Simulation summary

| formula | symmetry | system | theory | remark | surface energy [J/m²] |
|---|---|---|---|---|---|
| Nb2Rh (101) surface | I4/mcm | thickness t = 6.0 Å | vdW-DF-C09 | doubtful: it includes the strain energy of another functional's geometry | 2.8 |
| Nb2CSi (11-20) surface | P63/mmc | thickness t = 4.8 Å | DFT (PBEsol) | - | 2.7 |
| PtBi2 | Pnnm | (001) surface, 10.4 Å film | vdW-DF-cx | doubtful: it includes the strain energy of another functional's geometry | 1.1 |
| Zr3C (11-20) surface | R-3m | thickness t = 4.9 Å | HSE06 hybrid DFT | doubtful: it includes the strain energy of another functional's geometry | 2.2 |
| Ba2SnBi2 | P4/mbm | (100) surface, 16.8 Å film | r2SCAN meta-GGA | doubtful: the reference from which the result counts may be unsound | 0.3 |
| BaSbAs | P21/m | (010) surface, 8.5 Å film | r2SCAN meta-GGA | - | 0.4 |
| HfTi2C3 (110) surface | I4/mmm | thickness t = 13.3 Å | DFT-LDA | doubtful: it includes the strain energy of another functional's geometry | 2.1 |
| PdAu3Sn6 (001) surface | P21/c | thickness t = 19.2 Å | HSE06 hybrid DFT | doubtful: it includes the strain energy of another functional's geometry | 0.7 |